Simulation summary

Q: What does HSE06 give for the (100) facet of NiCu [Pnma] (d_slab = 3.5 Å)?
A: The net magnetization is 0.44 μ_B/atom.

Q: What does PBEsol give for V5Co8 [R-3m]?
A: The net magnetization is 0.16 μ_B/atom.

Task: estimate the PBEsol result for the (11-20) facet of TlMnSbI6 [P312] (d_slab = 3.8 Å).
Answer: net magnetization 0.56 μ_B/atom

Q: What does N12-SX give for the (100) facet of PbFCl-type TbOCl (d_slab = 3.9 Å)?
A: The net magnetization is 2.00 μ_B/atom.

Task: estimate the PBEsol result for the (110) facet of ScCr2Te4 [C2/m] (d_slab = 11.3 Å).
Answer: net magnetization 1.00 μ_B/atom

Q: What does r2SCAN give for the (110) facet of Co2Pd2Ni [I4mm] (d_slab = 7.4 Å)?
A: The net magnetization is 1.09 μ_B/atom.

Task: estimate the MS0 result for a (001)-cut slab of NiAu (with a thickness of about 14 Å).
Answer: net magnetization 0.41 μ_B/atom

Task: estimate the r2SCAN result for a (110)-cut slab of VRu (~8 Å thick, outermost Ru replaced by Fe) (remark: doubtful).
Answer: net magnetization 0.07 μ_B/atom

Task: estimate the HSE06 result for MgGdAg [P-62m] (remark: not the ground state).
Answer: net magnetization 2.72 μ_B/atom

Q: What does WC give for a (001)-cut slab of Nb2Co7 (~12 Å thick, outermost Co replaced by Ni)?
A: The net magnetization is 0.54 μ_B/atom.

Task: estimate the r2SCAN result for Pd2Co2Ni2SiGe2 [Pm].
Answer: net magnetization 0.29 μ_B/atom

Task: estimate the HSE06 result for CoPt2 [I4_1/amd].
Answer: net magnetization 0.91 μ_B/atom

Task: estimate the HSE06 result for Ca5Ir3S6O6 [P-62m].
Answer: net magnetization 0.22 μ_B/atom

Task: estimate the r2SCAN+rVV10 result for the (0001) facet of MgCoO3 [R-3] (d_slab = 18.0 Å).
Answer: net magnetization 0.20 μ_B/atom

Q: What does r2SCAN give for an isolated sheet of Hf3V2S10 [C2/m] (1L)?
A: The net magnetization is 0.14 μ_B/atom.

Q: What does LDA give for UFeGa [P-62m]?
A: The net magnetization is 0.00 μ_B/atom.